First-principles data

With PBEsol on HSE06 bands + spin-orbit coupling, we obtain for GaYO2S [P4mm] an electron mobility at 300 K (mean over directions) of 218.0 cm²/(V s), an electron mobility at 300 K (in the basal plane) of 186.1 cm²/(V s) and an electron mobility at 300 K (along c) of 281.9 cm²/(V s).